DFT results

We ran r²SCAN on Y2Ni2In (space group Cmmm, orthorhombic) and found that its bulk modulus is 84 GPa. When Hf2TaB6 (space group P6/mmm, hexagonal) is calculated with r²SCAN, the bulk modulus is 275 GPa. We ran r²SCAN on Al2SnTe (space group I-42d, tetragonal) and found that its bulk modulus is 47 GPa. When distorted infinite-layer CaFeO2 is calculated with r2SCAN+U, the bulk modulus is 113 GPa. When BaIn2P2 (space group P21/m, monoclinic) is calculated with r2SCAN+rVV10, the bulk modulus is 47 GPa. When Gd3ScO6 (space group R-3, rhombohedral) is calculated with r²SCAN, the bulk modulus is 150 GPa. When Ca5PN5 (space group Pbcm) is calculated with r²SCAN, the bulk modulus is 104 GPa. When Sc5SbTe4 (space group I4/m, tetragonal) is calculated with r²SCAN, the bulk modulus is 67 GPa.